DFT results

Task: estimate the r²SCAN result for an O atom (bonded to 1 In and 3 Zn; 3.33 Å from the defect) at interstitial H (charge -1; as a hydroxyl; nearest metals Zn at 2.5 Å, Zn at 2.6 Å, Zn at 2.7 Å, In at 2.9 Å and Zn at 3.2 Å) in amorphous In-Zn-O with In:Zn = 1:1 (remark: not checked against measurements; a learned potential made the glass; it may ionize in a larger cell; metals trap two of the electrons, and in HSE06 such forms are almost never as stable as charge +1; without the cell's charged background, about 0.2 eV higher per unit of positive charge; with the core hole its sign may differ).
Answer: initial-state O 1s core-level binding energy shift relative to the O average in the defect-free film 0.23 eV and initial-state O 1s core-level binding energy shift relative to the same atom in the defect-free structure -0.05 eV

Q: What does r2SCAN+rVV10 give for a surface Si atom (bonded to 4 Co and 3 Si, and to Mo of the adsorbate; 1.5 Å below the adsorbate-free surface's top heavy atom) beside reacted MoOCl4 (split into Cl2MoO (on Co and Si), Cl (on Si) and Cl (on Co and Si)) on bare CoSi2(111), ending in a Si-Co-Si trilayer (coverage 0.91 per nm²) (remark: other products may be lower)?
A: The shortest Si-Co bond distance is 2.20 angstrom, the Si-Co bond length (max) is 2.36 angstrom, the shortest Si-Si bond distance is 2.56 angstrom, the maximum Si–Si bond length is 2.61 angstrom and the r(Si_surf–Mo_ads) is 2.56 angstrom.